Calculated properties

SnSi3Ge2C2 (Cm, no. 8)
functional: DFT-PBEsol
energy of formation: 0.4 eV per atom